Q: What does LDA give for TaNbW2Se7Te (Cm)?
A: The density of states within about 0.4 eV of the Fermi level is 0.464 states/eV per atom and the energy of mixing from Nb2W2Se7Te and Ta2W2Se7Te in the Cm structure is 1.461 meV/atom.

Q: What does PBEsol give for Y₂AlSnSi₂ (P1̄, no. 2)?
A: The density of states within about 0.4 eV of the Fermi level is 0.407 states/eV per atom.